DFT results

LiBiSe2 (space group P-3m1)
functional: r2SCAN+rVV10
total magnetic moment per atom: 0.00 μB per atom